Computed values

## intermetallic NbNi (P2₁/m, #11), in the unit cell of MoNi
r2SCAN results
mean density of states in a window of roughly ±0.2 eV centred on EF: 0.952 states/eV per atom
Fermi velocity averaged over the Fermi surface: 3.370 10⁵ m/s

## Zr2CuZn6 (P6/mmm)
HSE06 results
remark: doubtful: it includes the strain energy of another functional's geometry
ΔHf: -0.16 eV per atom